Computed values

crystal & symmetry & method & result \\
\hline
Cu2CoGa & P4/mmm & DFT (r2SCAN) & absorption of a small sphere in water (400 to 700 nm) 16 μm²/μm³; absorption of a small sphere in water (700 to 1350 nm) 6.7 μm²/μm³ \\
Cu2Br3F & C2/m & r2SCAN+U+rVV10 & volume 22.7 Å³/atom \\